Calculated properties

* bare GaN(10-10), Al atom (in CH3Al; bonded to C, and to 2 N and Ga of the surface) of reacted AlMe3 (split into CH3Al (on Ga and N) and 2 × CH3 (on Ga)), coverage 1.01 per nm²: r²SCAN+rVV10 (remark: other products may be lower) Al-C bond distance 1.93 angstrom, d(Al–N_surf) 1.88 angstrom, d(Al–Ga_surf) 2.46 angstrom, height along the surface normal, measured from the adsorbate-free slab's topmost heavy atom 1.3 angstrom